L10 NiCu, (110)-oriented surface, 7.1-Å-thick slab by DFT-PBE => electron work function 4.80 eV
NbOI2 (space group P1), neutral Nb vacancy, 32-atom cell by rSCAN => total magnetic moment per cell 1 μ_B, largest atomic spin magnetic moment 0.426 μ_B